At the DFT-PBEsol level, Cd2Hg3ZnTe6 (P3m1) (P3m1 order with 40% unlike pairs) shows an energy relative to the P3m1 ordering with 20% unlike pairs of 0.884 meV per atom.